Computed values

Calculations on F randomly substituted for Rh in rhodium aluminide (RhAl) in #221 (defect-to-lattice-site ratio 6.1:100, corresponding to 12% of the rhodium positions) with PBEsol (remark: many defects may have changed form on relaxing) yield a shortest distance from F to the nearest F of 2.19 Å, a shortest distance from F to the nearest Rh of 2.30 Å, a shortest distance from F to the nearest Al of 1.80 Å, a shortest distance from Rh to the nearest Rh of 2.80 Å, a shortest distance from Rh to the nearest Al of 2.40 Å and a shortest distance from Al to the nearest Al of 2.70 Å.